DFT results

a-In–Ga–Zn–O with cation ratio In:Ga:Zn = 2:1:1, O atom (bonded to 2 In and 1 Ga; 2.77 Å from the defect) at interstitial H (charge -1; as H on metal; nearest metals Zn at 1.7 Å, Zn at 1.7 Å, In at 2.5 Å, Ga at 3.0 Å and Zn at 3.2 Å) / HSE06 on r2SCAN geometries (remark: such values missed their lab check; a learned potential made the glass; usually not the lowest form at this charge) / oxygen-17 quadrupolar coupling C_Q 5.38 MHz
amorphous Ta2O5, reaction Ta-O + H2 → Ta-H + H-O of one molecule with one Ta-O bond, at one 1.95 Å bond picked as typical, with the attacked Ta bonded to 6 O, and the leaving O to 2 Ta at an angle of 145° to the bond / PBE0-D3(BJ) on r2SCAN+rVV10 geometries (remark: barely checked against measurements; a learned potential made the glass; other bonds change too; probably about 0.2 eV too low, to judge by coupled cluster on molecules; the search is unsure in glasses with a metal; reducing the cations instead may be far more favourable; the attacked bond doesn't fully break; a higher saddle may lie on the way; the search may have missed a lower form) / transition-state energy relative to the gas-phase molecule and pristine glass 1.35 eV / reaction barrier measured from the molecule's most stable state beside the bond 0.66 eV
clean (111) surface of platinum, Mo atom (in MoO2; bonded to 2 O, and to 4 Pt of the surface) of the adsorbed product of the step MoO2Cl* → MoO2* + Cl* (earlier: MoO2Cl2 dissociates at its bond to Cl), adsorbate coverage of 0.94 per nm² / r2SCAN+rVV10 (remark: the program warned about the relaxation's electronic state; the product may have lower forms) / min. Mo-O bond distance 1.69 Å / max. Mo-O bond distance 1.70 Å / shortest Mo–Pt_surf bond distance 2.49 Å / d_max(Mo–Pt_surf) 3.18 Å / Δz above the uppermost heavy atom of the adsorbate-free surface 2.1 Å
gaseous Rh(PH3)⁺, cation of: (phosphine)rhodium / ωB97M-V//ωB97X-D3(BJ) / ground state multiplicity M 3
zinc-blende SiGe (F-43m), interstitial B, an ordered alloy, charge +1, atom: B with 1 Si at 2.02 Å and 4 Ge at 2.15 to 2.34 Å, part of the defect / PBEsol ΔSCF on r2SCAN geometries (remark: such values missed their lab check, which had only other elements; one k-point can split like atoms by about 0.3 eV; less sure, as charge may have moved towards the hole) / ΔEB(B 1s) relative to B_Ge (q = -1) 1.55 eV
a-In-Ga-O (cation ratio In:Ga = 1:1), O atom (of a hydroxyl; neighbours In at 2.17 Å (which has 5 O), In at 2.34 Å (6 O), In at 2.59 Å (7 O); H at 0.980 Å; 0.98 Å from the defect) at interstitial H (charge +1; as a hydroxyl; nearest metals In at 2.7 Å, In at 2.7 Å, In at 2.9 Å, Ga at 2.9 Å and In at 3.0 Å) / r²SCAN (remark: such values missed their lab check; a learned potential made the glass) / oxygen-17 quadrupolar coupling C_Q -5.20 MHz / asymmetry parameter of the nuclear quadrupole interaction 0.07
gas-phase dissociation MgCl(OEt)⁺ → Mg(OEt) + Cl⁺ / ωB97M-V//ωB97X-D3(BJ) (remark: not checked against measurements) / energy of dissociation at 0 K 8.63 eV
chlorine incorporated in place of oxygen in an amorphous InGaZnO₄ network quenched at 3 kelvin per picosecond, where the host O had one 1.84 Å bond to Ga and two bonds to In of 2.06 and 2.12 Å / HSE (remark: a learned potential made the glass; not checked against measurements; one site in one model; the ion has left its site, so it's more like an interstitial near a neutral vacancy; includes a lasting rearrangement of the glass) / (+1/-1) defect level below the bottom of the conduction band -0.68 eV
hydrogen interstitial close to the amorphous HfO₂/amorphous InGa₃Zn₂O₈ interface, 6.0 Å inside a-HfO₂ from interface 2, coordinated by 1 O (q = +1) or 2 Hf (q = -1) / HISS (remark: one site in one model; not converged with the cell's size; the same calculation in HSE06 missed its lab check) / U_eff = E(q+1) + E(q−1) − 2E(q) at q = 0 -4.13 eV
gas-phase protolytic ligand exchange between RhCl(CO)₂ and (CH₃)₃CNH₂ forming Rh((CH₃)₃CNH)(CO)₂ and HCl / ωB97X-D3(BJ) / length of the first reactant's rhodium–chlorine bond undergoing reaction 2.24 Å / Mayer's bond order for the reacting rhodium-chlorine bond in the first-listed reactant 0.84 / q_Hirshfeld(Rh) in the first reactant 0.27 e / r(H-N) for the reacting bond of reactant 2 1.02 Å / Mayer bond order in reactant 2 of the H–N bond involved in the reaction 0.99
t-phase ZrO₂ (P42/nmc) with 9.38% Mn (cation-site basis) and 4.69% compensating O vacancies (O-site basis), no applied stress, one SQS realization with cell contents Zr₂₉Mn₃O₆₁ / GGA-PBEsol (remark: not checked against measurements; an electronic state is unsure) / mean optical dielectric constant 5.62
a (001) superlattice of rutile TiO2 and ZrO2, 7 and 1 cation planes in turn, stress-free, space group Pmna, the ideal rutile cell's axes a ≤ b, single domain at 0 K and fixed strain / r2SCAN+rVV10 with PBEsol's Born charges and ε∞ (remark: this method missed its lab check; undoped rutile TiO2 comes out much too soft) / out-of-plane εr between E = ±1 MV/cm 219 / induced dipole moment per unit volume perpendicular to the layers at 1 MV/cm 19.34 μC/cm2 / energy stored per unit volume at 1 MV/cm along the layer normal 8.80 J/cm³